a-HfO2 with an OH site density of 6.7 sites/nm², Si3H8 adsorbed, 1.19 nm² cell
functional: rev-vdW-DF2//r²SCAN+rVV10
remark: not checked against measurements; one patch of a glass that a learned potential made
molecular adsorption energy (negative if bound): -0.65 eV